Calculated properties

compound; functional; remark; E_th (thermochemical, 0 K) [eV]
dissociative (e,2e) reaction of gas-phase SnH3Br leading to neutral SnH3 and the Br⁺ ion; r2SCAN-D4//ωB97X-D3(BJ); not checked against measurements; 15.20
gas-phase ion-pair formation e⁻ + Rh(NMe2)3 → Rh(NMe2)2⁺ + NMe2⁻ + e⁻; ωB97M-V//ωB97X-D3(BJ); "not checked against measurements; the double hybrid and the other functionals disagree; a ground state's spin is unsure; spin-contaminated"; 8.57
the gas-phase dissociative electron attachment e⁻ + NH2 → NH⁻ + H; B2GP-PLYP-D3(BJ)//ωB97X-D3(BJ); not checked against measurements; 3.64
the gas-phase dissociative ionization e⁻ + SiFCl2I → SiCl2I + F⁺ + 2 e⁻; ωB97M-V//ωB97X-D3(BJ); not checked against measurements; 23.90
reaction TiCl(NH2)(g) + e⁻ → TiCl(g) + NH2⁺(g) + 2e⁻; ωB97M-V//ωB97X-D3(BJ); not checked against measurements; 15.13
dissociative (e,2e) reaction of gas-phase CrOBr2 leading to neutral CrBr2 and the O⁺ ion; CCSD(T)//ωB97X-D3(BJ); "not checked against measurements; a large triples correction; spin-contaminated"; 18.49
dissociative electron ionisation of an isolated Zr(SH)2 molecule into Zr(SH)⁺, neutral SH and 2 outgoing electrons; CCSD(T)//ωB97X-D3(BJ); "not checked against measurements; a ground state's spin is unsure"; 10.51
the gas-phase dissociative electron attachment e⁻ + MgCl(NMe2) → MgCl⁻ + NMe2; PBE0-D3(BJ)//ωB97X-D3(BJ); not checked against measurements; 1.11
F⁻ formation from gaseous MoFCl4 by electron-induced ion-pair dissociation, leaving MoCl4⁺; ωB97M-V//ωB97X-D3(BJ); not checked against measurements; 8.84
gas-phase ion-pair formation e⁻ + TeH(NEtMe) → TeH⁻ + NEtMe⁺ (rearranged) + e⁻; B2GP-PLYP-D3(BJ)//ωB97X-D3(BJ); not checked against measurements; 4.89
dissociative electron ionisation of an isolated AgCl(N2) molecule into AgCl⁺, neutral N2 and 2 outgoing electrons; CCSD(T)//ωB97X-D3(BJ); not checked against measurements; 10.47
formation of the AsH3⁺ fragment ion via e⁻ + In(AsH3) → In + AsH3⁺ + 2e⁻ in the gas phase; r2SCAN-D4//ωB97X-D3(BJ); not checked against measurements; 9.84
the gas-phase dissociative electron attachment e⁻ + IrH → Ir + H⁻; B2GP-PLYP-D3(BJ)//ωB97X-D3(BJ); "not checked against measurements; includes a large, rough spin-orbit shift"; 2.44
F atom elimination from TiF4 upon gas-phase electron capture to leave the TiF3⁻ anion; ωB97M-V//ωB97X-D3(BJ); not checked against measurements; 4.51
Cl⁻ formation from gaseous AlClBr by electron-induced ion-pair dissociation, leaving AlBr⁺; ωB97M-V//ωB97X-D3(BJ); not checked against measurements; 8.38
gas-phase EI fragmentation CFClBr + e⁻ → [CFCl]⁺ + Br + 2e⁻; B2GP-PLYP-D3(BJ)//ωB97X-D3(BJ); not checked against measurements; 11.89